| Formula | Symmetry | Case | Theory | Remark | Result | observed |
|---|---|---|---|---|---|---|
| Ti2TaW2Mo4(001) slab | C2/m | film thickness 6.7 Å | HSE06 | - | calculated VBM–CBM gap 0.00 eV | - |
| TiRh3 | Pm-3m | Fe on the Ti site (Fe_Ti), 1 out of 8 | SOGGA | doubtful: it includes the strain energy of another functional's geometry | ΔE_sub 2.55 eV | - |
| ordered Cd0.125Zn0.875O | Pmm2 | N on the O site (N_O) (site 1 of 5), 1 out of 16 | HSE06 | doubtful: the cell isn't fully relaxed | calculated max. energy gap near E_F 0.480 eV; calculated highest occupied to lowest unoccupied eigenvalue gap 0.000 eV; total magnetic moment per cell 1 Bohr magnetons; largest local spin magnetic moment μ_spin 0.569 Bohr magnetons | - |
| Au2Pd3Sn2 | C2/m | - | MACE-MPA-0 (machine-learned potential) | doubtful: it relaxed to a cell whose proportions differ from the given one's by over 8% | E_form -0.34 eV/atom | - |
| Ca2LaY(110) slab | P4mm | film thickness 10.5 Å | PBEsol | - | surface energy 0.71 J/m^2 | - |
| Ag2Ga2SO3 | C2 | - | r²SCAN | doubtful: the cell and its end members may not have kept one structure | enthalpy of mixing ΔH_mix from the I-42d end members AgGaS2 and AgGaO2 6.876 meV per atom | - |
| LaYCu4O8 | I-4 | - | HSE06 | - | calculated VBM–CBM gap 0.00 eV | - |
| Ba2OsHO6 | Cm | Rb substituting for Ba, 1 in 10 | r²SCAN+D3(BJ) | not the ground state | calculated max. energy gap near E_F 1.196 eV; calculated highest occupied to lowest unoccupied eigenvalue gap 0.000 eV | - |
| CaIn6Sn | P4/mmm | - | r²SCAN-L | doubtful | density of electronic states g(E) within roughly 0.4 eV on either side of the Fermi level 0.440 states/eV per atom | - |
| Ni2PtF8(001) slab | C2/m | film thickness 8.3 Å | GAM | not the ground state | conduction band minimum below the vacuum level 6.54 eV | - |
| TiPt2Ga | Pmmn | - | WC | - | density of electronic states g(E) within roughly 0.4 eV on either side of the Fermi level 0.580 states/eV per atom | - |
| Cu2HgSiS2TeSe | P1 | - | HSE06 | - | V/N 22.3 Å³/atom | - |
| Hf3AlC2 MAX phase | - | neutral Hf vacancy defect (Vac_Hf) (6-fold site), 36-atom supercell, referenced to the pure elements | r²SCAN | - | formation enthalpy 7.68 eV | - |
| Zr3TiAs4 | P3m1 | neutral As vacancy (site 2 of 4), 32-atom cell, from the pure elements | HSE06 | doubtful: it includes the strain energy of another functional's geometry | formation enthalpy 4.10 eV | - |
| Hf4AuGeN2 | P-6m2 | - | PBEsol | - | elastic constant C33 323.1 GPa; elastic constant C44 102.2 GPa; polycrystalline Poisson's ratio ν (Hill average) 0.289; longitudinal wave speed c_L in a polycrystal 4.746 km s⁻¹; polycrystalline transverse sound velocity 2.586 km s⁻¹; Debye temperature from elastic constants 346.6 K | - |
| IrRuPtNiSi4 | Ima2 | - | PBEsol | - | V/N 13.0 Å³/atom | - |
| ordered In0.25Ga0.75P0.5As0.5 | P3m1 | neutral As vacancy defect (Vac_As) (next to 4 Ga), calculated in a cell of 32 atoms | HSE06 | doubtful | total magnetic moment per cell 0.500 Bohr magnetons; largest local spin magnetic moment μ_spin 0.059 Bohr magnetons | - |
| PdZn8 | I4/mmm | - | LDA | - | density of electronic states g(E) within roughly 0.2 eV on either side of the Fermi level 0.233 states/eV per atom | - |
| Cs4MgP2 | R-3m | - | PET-OMAD-S+D3(BJ) (machine-learned potential) | - | E_form -0.36 eV/atom | - |
| Cu2CdSiSe2Te2 | C2 | Bi on the Si site (Bi_Si), 1 out of 5 | r²SCAN | - | a-axis length 8.448 Å; b-axis lattice constant 11.56 Å; c-axis length 5.977 Å; mean dopant-site bond length (CN = 4) 2.848 Å; relative change in volume per atom 2.809 % | - |
| Cd2HgS3 | Cm | neutral Cd vacancy (site 2 of 4), 36-atom cell | PBEsol | doubtful | total magnetic moment per cell 0.482 Bohr magnetons; largest local spin magnetic moment μ_spin 0.051 Bohr magnetons | - |
| GdPdCd | P-62m | - | BEEF-vdW | doubtful: the average over energy may be far from the value at the Fermi level itself, and can even change the other way | density of electronic states g(E) within roughly 0.4 eV on either side of the Fermi level 1.269 states/eV per atom; spin polarisation in the vicinity of the Fermi level -45.95 % | - |
| Ba3Pt7Sn2 | C2/m | neutral Pt vacancy defect (Vac_Pt) (6-fold site), 36-atom supercell, referenced to the pure elements | WC | doubtful: it includes the strain energy of another functional's geometry | formation enthalpy 2.47 eV | - |
| Ti3Ir(110) slab | Fm-3m | film thickness 8.8 Å | r²SCAN+SOC | - | WF 4.31 eV | - |
| Fe3Pt2(001) slab | I4/mmm | film thickness 9.2 Å | TM | doubtful: it includes the strain energy of another functional's geometry | surface energy 3.00 J/m^2 | - |
| NiAl8 | I4/mmm | Sn substituting for Al (next to 11 Al and 1 Ni), 1 in 24 | PET-MAD-S 1.6 (machine-learned potential) | - | ΔE_sub 1.10 eV | - |
| Mn2IrAl | F-43m | - | PBEsol+SOC | - | net magnetic moment μ 1.74 μB per atom | - |
| In2Ge2O7 | I41/amd | - | mBJ | - | calculated max. energy gap near E_F 3.411 eV; calculated highest occupied to lowest unoccupied eigenvalue gap 3.411 eV | In2Ge2O7 (C2/m): band gap 4.43 eV |
| Ni2In2Bi | P3m1 | Si on the Bi site (Si_Bi), 1 out of 6 | HSE06 | doubtful: it includes the strain energy of another functional's geometry | ΔE_sub -0.55 eV | - |
| SnGeSe3 | P-31m | Al on the Sn site (Al_Sn), 1 out of 6 | MS-B86bl | - | density of electronic states g(E) within roughly 0.4 eV on either side of the Fermi level 0.297 states/eV per atom | - |
| Zr2Ge(10-10) slab | P-62m | film thickness 6.4 Å | SOGGA | - | density of electronic states g(E) within roughly 0.2 eV on either side of the Fermi level 1.594 states/eV per atom | - |
| Bi3TaO7 | C2221 | neutral O interstitial (O_i), calculated in a cell of 44 atoms | DD-r²SCANH | - | calculated max. energy gap near E_F 3.975 eV; calculated highest occupied to lowest unoccupied eigenvalue gap 3.975 eV | - |